Computed values

formula & symmetry & system & functional & mean outward shift of the defect site's first shell of neighbours [Å] & largest shift of a host atom [Å] \\
\hline
In2GaP2As & P3m1 & neutral vacancy on the In sublattice (next to 3 As and 1 P), 24-atom cell & r2SCAN meta-GGA & -0.291 & 0.353 \\
potassium tetrachloroplatinate(II) (K2PtCl4) & P4/mmm & neutral vacancy on the K sublattice, 28-atom cell & r2SCAN meta-GGA & 0.059 & 0.152 \\
BiSb3SeTe5 & Cm & neutral vacancy on the Sb sublattice (site 3 of 3), 30-atom cell & r²SCAN+D3(BJ) & -0.015 & 0.347 \\
CaSrF4 & R-3m & neutral vacancy on the F sublattice (10-fold site), 24-atom cell & DFT (PBEsol) & 0.001 & 0.041 \\
Ga2AlN3 & P3m1 & neutral vacancy on the Ga sublattice (site 2 of 4), 48-atom cell & DFT (PBEsol) & 0.190 & 0.244 \\
BaSr2O3 & P-3m1 & neutral O vacancy (next to 6 Sr), 24-atom cell & DFT (PBEsol) & 0.091 & 0.092 \\
InGa3Al2P6 & P3m1 & neutral vacancy on the P sublattice (site 4 of 6), 36-atom cell & DFT (PBE) & -0.181 & 0.266 \\
β-BaZn2As2 & - & neutral vacancy on the As sublattice, 25-atom cell & DFT (PBEsol) & -0.204 & 0.205 \\
In2Al5AsSb6 & P1 & neutral vacancy on the In sublattice (site 2 of 2), 28-atom cell & DFT (PBEsol) & -0.454 & 0.520 \\
PtHg2GaPb2 & R-3m & neutral vacancy on the Pb sublattice, 24-atom cell & DFT (PBE) & -0.154 & 0.453 \\
ZnCdGaAl3O8 & R3m & neutral vacancy on the Al sublattice, 28-atom cell & r2SCAN meta-GGA & 0.186 & 0.264 \\
sodium chloride (NaCl) & - & neutral vacancy on the Na sublattice, 54-atom cell & DFT (PBEsol) & 0.099 & 0.099 \\
TaWAs4 & Cm & neutral antisite As on the W sublattice, 36-atom cell & DFT (PBE) & 0.085 & 0.184 \\
Sn2Si7C & P1 & neutral C-on-Sn antisite (site 1 of 2), 30-atom cell & DFT (PBEsol) & -0.533 & 0.578 \\
MgZn3O4 & I-42m & neutral vacancy on the Zn sublattice (site 2 of 2), 32-atom cell & DFT (PBEsol) & 0.276 & 0.276 \\
Cu2InAlO4 & P2/m & neutral antisite In on the Al sublattice, under -0.8% of biaxial strain in the (001) plane ({0001} on the underlying hexagonal axes), 32-atom cell & DFT (PBE) & 0.199 & 0.223 \\